formula & symmetry & method & superconducting critical temperature T$_c$ from the isotropic Eliashberg equations [K] \\
\hline
Al$_3$Se$_2$S$_2$ & C2/m, #12 & isotropic Eliashberg theory in r2SCAN & 0.6 \\